1. BaPtSrZn(11-20) surface in R3m, no. 160, 6.7 Å film: DFT-HSE06 WF 2.7 eV
2. Sr2PtZn in P21/m, (100) surface, 11.5 Å film: HISS WF 3.1 eV
3. RhPtGe in F-43m, (110) surface, 4.1 Å film: MS-PBEl WF 5.0 eV
4. CaGe4In2Ir4(001) surface in I-42m, no. 121, 13.1 Å film: DFT-PBEsol WF 4.9 eV
5. Au3Ba2(10-11) surface in R-3m, no. 166, 12.2 Å film: r2SCAN+SOC WF 1.9 eV
6. MnFe in P-3m1, (10-10) surface, 8.5 Å film: DFT-PBEsol (remark: doubtful) WF 4.8 eV
7. Au2Bi2Ge(100) surface in P-1, no. 2, 7.9 Å film: DFT-r2SCAN WF 4.2 eV
8. ScTi3In3 in P63/m, (0001) surface, 11.7 Å film: DFT-r2SCAN WF 4.1 eV
9. CuGa3Ti3(001) surface in C2/m, no. 12, 13.4 Å film: DFT-HSE06 WF 4.3 eV
10. F6PdRb(11-20) surface in R-3m, no. 166, 11.6 Å film: vdW-DF3-opt1 WF 8.8 eV
11. Cu3Ir(11-20) surface in R-3m, no. 166, 7.8 Å film: DFT-r2SCAN WF 4.5 eV
12. Ge2La2OY2(100) surface in I4/mmm, no. 139, 11.3 Å film: DFT-r2SCAN WF 3.0 eV
13. Fe2Co3Ge in P-3m1, (10-10) surface, 6.9 Å film: DFT-HSE06 WF 4.3 eV
14. AgCo(10-10) surface in P-3m1, no. 164, 7.0 Å film: DFT-r2SCAN WF 4.6 eV
15. Au5Cu, (100) film, about 10 Å thick, with Zn for the outermost Au: DFT-HSE06 (remark: doubtful: this k-mesh is coarse for a metal) WF 4.0 eV
16. Si4W3(100) surface in I4/mmm, no. 139, 7.9 Å film: DFT-r2SCAN WF 4.6 eV